{"formula": "KPd2Ge2", "sg": "I4/mmm", "xc": "r2SCAN meta-GGA", "magnetization M [μB per atom]": 0.00}
{"formula": "CeGd2Au2", "sg": "Pbam", "xc": "r2SCAN meta-GGA", "magnetization M [μB per atom]": 0.00}
{"formula": "Y2GeI2", "sg": "P-3m1", "xc": "r2SCAN+rVV10", "magnetization M [μB per atom]": 0.00}
{"formula": "HoAu2", "sg": "Imma", "xc": "GGA-PBE", "remark": "4f moments left out", "magnetization M [μB per atom]": 0.00}
{"formula": "ScZn12", "sg": "I4/mmm", "xc": "GGA-PBE", "magnetization M [μB per atom]": 0.00}
{"formula": "HgSi2H6", "sg": "Pnnm", "xc": "r2SCAN+D4", "magnetization M [μB per atom]": 0.00}
{"formula": "UIrGe3", "sg": "I4mm", "xc": "GGA-PBE", "magnetization M [μB per atom]": 0.00}
{"formula": "KNa2Au3Se3", "sg": "P21/m", "xc": "r2SCAN meta-GGA", "magnetization M [μB per atom]": 0.00}
{"formula": "PaO2Cl", "sg": "P-3m1", "xc": "r2SCAN meta-GGA", "magnetization M [μB per atom]": 0.00}
{"formula": "ScVFeSi2", "sg": "C2/m", "xc": "r2SCAN meta-GGA", "magnetization M [μB per atom]": 0.00}
{"formula": "Ni3Hg2S2", "sg": "I213", "xc": "r2SCAN meta-GGA", "remark": "the magnetic order is undecided", "magnetization M [μB per atom]": 0.10}
{"formula": "Sc3Pt5", "sg": "Cmmm", "xc": "GGA-PBE", "magnetization M [μB per atom]": 0.00}
{"formula": "CsLi2Bi", "sg": "Pmmn", "xc": "HSEsol", "magnetization M [μB per atom]": 0.00}
{"formula": "BaZn(CO3)2", "sg": "R-3", "xc": "PBE0", "magnetization M [μB per atom]": 0.00}
{"formula": "Pb2HfF8", "sg": "Pnma", "xc": "r2SCAN meta-GGA", "magnetization M [μB per atom]": 0.00}
{"formula": "K2LiBi", "sg": "P6/mmm", "xc": "r2SCAN meta-GGA", "magnetization M [μB per atom]": 0.00}
{"formula": "Li7Sb2", "sg": "P-3m1", "xc": "GGA-PBE", "magnetization M [μB per atom]": 0.00}
{"formula": "HfRhSn", "sg": "F-43m", "xc": "r2SCAN meta-GGA", "magnetization M [μB per atom]": 0.00}
{"formula": "Hf3TaAs2Te3", "sg": "R3m", "xc": "r2SCAN+rVV10", "magnetization M [μB per atom]": 0.00}
{"formula": "β-yttrium trialuminide", "xc": "r2SCAN meta-GGA", "magnetization M [μB per atom]": 0.00}
{"formula": "silver bismuth selenide", "sg": "P3m1", "xc": "r2SCAN+rVV10", "magnetization M [μB per atom]": 0.00}
{"formula": "Tl3CuBrCl4", "sg": "C2/c", "xc": "r2SCAN+rVV10", "remark": "the magnetic order is undecided", "magnetization M [μB per atom]": 0.11}
{"formula": "CaCuAs", "sg": "P63/mmc", "xc": "r2SCAN meta-GGA", "magnetization M [μB per atom]": 0.00}
{"formula": "BeAlCrO4", "sg": "Pnma", "xc": "r2SCAN+U", "magnetization M [μB per atom]": 0.00}
{"formula": "CsCl-type ScAg", "xc": "r2SCAN meta-GGA", "magnetization M [μB per atom]": 0.00}
{"formula": "BaNi2Ge2O8", "sg": "P-1", "xc": "r2SCAN meta-GGA", "remark": "the magnetic order is undecided", "magnetization M [μB per atom]": 0.00}
{"formula": "CaZnAl", "sg": "P-6m2", "xc": "r2SCAN meta-GGA", "magnetization M [μB per atom]": 0.00}
{"formula": "NaNi3BiS2", "sg": "R-3m", "xc": "r2SCAN+rVV10", "magnetization M [μB per atom]": 0.00}
{"formula": "BaTe", "sg": "Cmcm", "xc": "GGA-PBE", "magnetization M [μB per atom]": 0.00}
{"formula": "Zr6FeSb", "sg": "P42/mnm", "xc": "r2SCAN meta-GGA", "magnetization M [μB per atom]": 0.00}
{"formula": "Ba3Ti2O6", "sg": "I4/mmm", "xc": "r2SCAN meta-GGA", "magnetization M [μB per atom]": 0.00}
{"formula": "RbNaTiO3", "sg": "Cmcm", "xc": "r2SCAN+rVV10", "magnetization M [μB per atom]": 0.00}